DFT results

[DD-r2SCANH] BSe [R-3m, no. 166] (remark: doubtful: the cell may not be fully relaxed): calculated band gap = 2.8 eV
[HSE] MoRu2Ni [P-6m2]: calculated band gap = 0.0 eV